Computed values

Crystal; Case; Theory; Remark; Result
w-CdSe with a 180° domain wall on (31-40); IDB* with kinks 3.5 u.c. apart, migration step = shift of the existing kinks; r²SCAN+rVV10; this method missed its lab check; expansion across the wall 12 pm
a-Al2O3 (7.2 OH/nm²); "reaction O-H* + MoO2Br2 → O-MoO2Br* + HBr at a full inhibitor layer of aniline (bound by aniline + OH* → C6H6N* + H2O; 4.5 per nm²), less one molecule per cell,, 1.11 nm² slab cell, gas phase at 10 Pa"; transition-state theory on HSE06-D3(BJ)//r²SCAN+rVV10; "not checked against measurements; from a constrained structure, not a true saddle; one patch of a glass that a learned potential made; the products lie above the transition state; the slab has a lower form; with estimated vibrations"; log10 of the rate constant of the reaction from the adsorbed state in s⁻¹ (400 °C) 4.3
post-reactive complex for AlF3 + Al(CH3)2Cl → AlClF2 + Al(CH3)2F (ligand exchange, gas phase); spin singlet; ωB97X-D3(BJ); -; "entropy at 298 K and 1 bar relative to the separated reactants -173.2 J/(mol K); F-Al distance (additional bond between the two reactants) 1.87 Å; F-Al Mayer bond order (additional bond between the two reactants) 0.50; total Hirshfeld charge on the first reactant's atoms -0.05 e"
initially bare Ag(100), after adsorbing 12.0 Br per nm²; 1.33 nm² cell; r²SCAN+rVV10; "a rebuilt layer, which a real surface needn't reach; from a provisional projection"; "mean Br-Ag ICOHP (added Br bonded to 4 Ag) -0.90 eV; mean Br-Ag bond order ICOBI (added Br bonded to 4 Ag) 0.16"
bare Rh(111); Cl atom (bonded to Nb) of intact adsorbed NbCl5, coverage 1.01 per nm²; RPBE ΔSCF on r²SCAN+rVV10 geometries; "its lab check passed, but had no case like this; at best metastable, as a reacted form is lower; a charge-transfer final state, so the main line may lie higher"; core-level Cl 2p3/2 binding energy (from the Fermi level, calibrated to one measured line) 197.55 eV
aqueous cleavage of the Sn-O bond of Sn(OH)3-OSn(OH)2CH3 (a cluster model of a tin-oxo resist) by HF with H3O⁺; with 3 extra waters treated explicitly, 1 mol L⁻¹ preassembled etchant, metal first coordinates the incoming group; PBE0-D3(BJ)/SMD//B3LYP-D4; "this method missed its lab check; the change with temperature is unreliable; the metal has fewer neighbors than in many solids, so may react far more easily than its film; the metal may hold too few waters; ωB97M-V's barriers on metals are below measured ones; forms with a further bridge, which can be much lower, were left out"; log10 of the Eyring rate per bond in s⁻¹ (80 °C, 1 mol/L of preassociated etchant) 6.6
gas-phase reaction SiH3Cl → SiH2Cl + H; -; r²SCAN-D4//PBE0-D3(BJ); not checked against measurements; reaction enthalpy at 298 K 364.6 kJ/mol
amorphous WO3 surface bearing 4.1 OH groups per square nanometer, a model of the native oxide on W metal; "reaction C2H5O* → C2H4O + H* at a full inhibitor layer of ethanol (bound by EtOH + OH* → C2H5O* + H2O; 3.4 per nm²), slab cell with a surface area of 1.46 nm²"; optB88-vdW//r²SCAN+rVV10; "r2SCAN+rVV10 missed its lab check on layers' densities and losses; may be too low, as electrons probably enter the slab's coarsely sampled conduction band; one patch of a glass that a learned potential made"; "activation barrier 2.18 eV; reaction energy (to the adsorbed products) 2.17 eV; reaction energy (to the separated products) 3.00 eV; desorption energy of the gaseous product 0.82 eV"